Simulation summary

amorphous InGaZnO4 (cooled at 3 K/ps), In atom (bonded to 6 O; to 5 O without the defect; 3.53 Å from the defect) at an O vacancy holding one H (charge +1; as H on metal; the missing O was bonded to 2 In, 1 Ga and 1 Zn; nearest metals In at 2.1 Å, Zn at 2.2 Å, Ga at 2.2 Å, In at 2.8 Å and Ga at 3.3 Å) by HSE06 on r2SCAN geometries (remark: such values missed their lab check, which had only other elements; a learned potential made the glass; includes a lasting rearrangement of the glass) => ¹¹⁵In NMR quadrupolar coupling parameter C_Q 372 MHz